Calculations on a Bi-on-Te substitution (BiTe) (4-fold site) in CsCaYTe3 (cesium calcium yttrium telluride) [Cmcm, no. 63] (site fraction 1/18) with PBE yield a lattice constant a of 4.734 Å, a lattice constant b of 17.57 Å, a lattice constant c of 12.27 Å, a mean distance from the doped site to its 4 nearest neighbours of 3.238 Å and a change in volume per atom of 0.358 %.

Calculations on a Sn-on-Ge substitution (SnGe) in ordered Ge0.125Si0.875 [Pmm2, no. 25] (site fraction 1/4) with PBEsol yield a lattice constant a of 3.880 Å, a lattice constant b of 7.758 Å, a lattice constant c of 5.487 Å, a mean distance from the doped site to its 4 nearest neighbours of 2.538 Å and a change in volume per atom of 1.495 %.

With PBE+D3(BJ), we obtain for an I-on-S substitution (IS) (site 1 of 3) in HfZrS3Se [P3m1, no. 156] (site fraction 1/12) a lattice constant a of 3.650 Å, a lattice constant c of 11.98 Å, a mean distance from the doped site to its 3 nearest neighbours of 2.944 Å and a change in volume per atom of 3.151 %.

Calculations on a Fe-on-Mo substitution (FeMo) (next to 6 Te) in WMo3Se2Te6 [Pmm2, no. 25] (site fraction 1/6) with rev-vdW-DF2 yield a lattice constant a of 3.486 Å, a lattice constant b of 13.77 Å, a lattice constant c of 6.007 Å, a mean distance from the doped site to its 6 nearest neighbours of 2.646 Å and a change in volume per atom of -0.677 %.

Calculations on a P-on-S substitution (PS) in TaMoS2Se2 [P-6m2, no. 187] (biaxially strained by -3% in the ordered crystal's own (0001) plane, 1 out of 8) with PBE+D3(BJ) yield a lattice constant a of 3.186 Å, a lattice constant c of 12.34 Å, a mean distance from the doped site to its 3 nearest neighbours of 2.428 Å and a change in volume per atom of -1.145 %.

With r2SCAN, we obtain for a Te-on-P substitution (TeP) (next to 1 Al and 3 Ga) in Ga2AlP2As [P3m1, no. 156] (site fraction 1/8) a lattice constant a of 3.971 Å, a lattice constant c of 9.620 Å, a mean distance from the doped site to its 4 nearest neighbours of 2.670 Å and a change in volume per atom of 3.744 %.

In experiments on CuS2 (Pa-3), a = 5.79 Å (pyrite). With r2SCAN, we obtain for pyrite-type CuS2 a lattice constant a of 5.784 Å.

Calculations on a N-on-O substitution (NO) (site 2 of 3) in monoclinic In2Ge2O7 (N doping level: 14.3%) with PBE yield a lattice constant a of 6.795 Å, a lattice constant b of 9.084 Å, a lattice constant c of 5.071 Å, a mean distance from the doped site to its 2 nearest neighbours of 1.830 Å and a change in volume per atom of 1.633 %.

Calculations on HfWN2 [P-6m2] with PBE yield a lattice constant a of 2.947 Å and a lattice constant c of 5.908 Å.

Calculations on FePtAs (iron platinum arsenide) [P-62m, no. 189] with PBE yield a lattice constant a of 7.382 Å, a lattice constant c of 2.852 Å, a density of 12.06 g/cm³, a mean distance to the nearest neighbour of 2.504 Å and a mean distance from As to its 11 nearest neighbours of 2.733 Å.

Calculations on PbSiGe2 [P-4m2, no. 115] with PBEsol yield a lattice constant a of 4.153 Å and a lattice constant c of 5.999 Å.

With r2SCAN, we obtain for S substituting for C in Hf2CSn MAX phase [P63/mmc] (1 in 8) a lattice constant a of 3.339 Å, a lattice constant c of 14.55 Å, a mean distance from the doped site to its 6 nearest neighbours of 2.442 Å and a change in volume per atom of 1.660 %.

With PBE, we obtain for ordered GaAs0.5P0.5 [P-4m2, no. 115] a lattice constant a of 3.977 Å and a lattice constant c of 11.24 Å.

Calculations on a Si-on-In substitution (SiIn) (site 3 of 3) in ordered In0.75Ga0.25Se [P3m1, no. 156] (Si doping level: 16.7%) with r2SCAN+D3(BJ) yield a lattice constant a of 3.946 Å, a lattice constant c of 16.47 Å, a mean distance from the doped site to its 4 nearest neighbours of 2.475 Å and a change in volume per atom of -2.019 %.

Calculations on a sheet of InS with PBEsol yield a lattice constant a of 3.844 Å, a lattice constant b of 6.658 Å, a mean distance to the nearest neighbour of 2.517 Å, a height between the outermost atoms of 5.153 Å and a mean distance from In to its 4 nearest neighbours of 2.582 Å.

With PBEsol, we obtain for a Ga-on-Mo substitution (GaMo) in MoSiC2 [P-4m2, no. 115] (site fraction 1/8) a lattice constant a of 3.116 Å, a lattice constant c of 4.773 Å, a mean distance from the doped site to its 4 nearest neighbours of 2.050 Å and a change in volume per atom of -0.303 %.